First-principles data

Si, Sn_Si–F_i pair, charge 0, spin 1/2, about Cs symmetry, nucleus: Si with 3 Si at 2.33 Å and 1 Sn at 2.51 Å, 2.51 Å from the atom with the most spin
functional: hybrid DFT (HSE06)
remark: this charge is never the stable one; probably depends on the cell's size; the isotropic part lacks core polarization
²⁹Si isotropic hf coupling (A_xx + A_yy + A_zz)/3: -42.8 MHz
²⁹Si dipolar hyperfine coupling T (A∥ = a_iso + 2T): -3.44 MHz

4H-SiC, V_Si–F_i pair, 4H polytype, charge -2, spin 1/2, on the quasi-cubic site of Si, about Cs symmetry, nucleus: Si with 4 C at 1.86 to 1.89 Å, 4.55 Å from the atom with the most spin, mean of 2 alike
functional: PBEsol on HSE06 geometries
remark: rough, as it's sensitive to the k-mesh; the isotropic part lacks core polarization
²⁹Si isotropic hf coupling (A_xx + A_yy + A_zz)/3: -1.28 MHz
²⁹Si dipolar hyperfine coupling T (A∥ = a_iso + 2T): -1.68 MHz

β-Si3N4, Ti_Si–H_i pair, charge 0, spin 1/2, about Cs symmetry, nucleus: Si with 4 N at 1.69 to 1.76 Å, 2.96 Å from the atom with the most spin, mean of 2 alike
functional: hybrid DFT (HSE06)
remark: the isotropic part lacks core polarization
²⁹Si isotropic hf coupling (A_xx + A_yy + A_zz)/3: -4.82 MHz
²⁹Si dipolar hyperfine coupling T (A∥ = a_iso + 2T): 0.38 MHz

alpha-quartz SiO2 (P3221), Cu_Si defect, charge -1, spin 1, about C2 symmetry, nucleus: Si with 4 O at 1.58 to 1.63 Å, 3.14 Å from the atom with the most spin, mean of 2 alike
functional: hybrid DFT (HSE06)
remark: the isotropic part lacks core polarization
²⁹Si isotropic hf coupling (A_xx + A_yy + A_zz)/3: -0.30 MHz
²⁹Si dipolar hyperfine coupling T (A∥ = a_iso + 2T): -0.75 MHz